Simulation summary

Compound & Case & Method & Remark & Result \\
\hline
amorphous Ga-Zn oxide (Ga:Zn = 2:1) & O atom (bonded to 2 Ga and 1 Zn; 2.89 Å from the defect) at an O vacancy holding two H (charge 0; as two H on metals; the missing O was bonded to 2 Ga and 1 Zn; nearest metals Ga at 1.7 Å, Zn at 1.8 Å, Ga at 2.1 Å, Ga at 3.0 Å and Ga at 3.3 Å) & DFT (r2SCAN) & such values missed their lab check; a learned potential made the glass & ¹⁷O quadrupolar coupling constant C_Q 4.82 MHz; asymmetry parameter η of the electric field gradient tensor 0.11 \\
a-InGaZnO (In:Ga:Zn = 1:4:1) & O atom (bonded to 3 Ga; 3.33 Å from the defect) at an O vacancy (charge +2; the missing O was bonded to 1 In and 2 Ga; nearest metals Ga at 2.6 Å, In at 2.6 Å, Ga at 2.8 Å, Ga at 3.0 Å and Ga at 3.2 Å) & LAK on r2SCAN geometries & such values missed their lab check; a learned potential made the glass & ¹⁷O quadrupolar coupling constant C_Q 3.95 MHz \\
non-crystalline In-Zn oxide of metal composition In:Zn = 1:2 & O atom (bonded to 2 In and 2 Zn; 2.76 Å from the defect) at interstitial H (charge +1; as a hydroxyl; nearest metals Zn at 2.2 Å, In at 2.5 Å, In at 2.7 Å, Zn at 2.8 Å and Zn at 2.9 Å) & DFT (r2SCAN) & such values missed their lab check; a learned potential made the glass & ¹⁷O quadrupolar coupling constant C_Q 2.84 MHz; asymmetry parameter η of the electric field gradient tensor 0.49 \\
non-crystalline InGaZnO$_{4}$ formed by cooling at 3 kelvin per picosecond & O atom (bonded to 1 In, 1 Ga and 2 Zn at 1.86 to 2.18 Å), non-defective cell, melt-quench realization 6 & HSE06 on r2SCAN geometries & such values missed their lab check; a learned potential made the glass; the sign means little, as η is near 1 & ¹⁷O quadrupolar coupling constant C_Q -3.60 MHz \\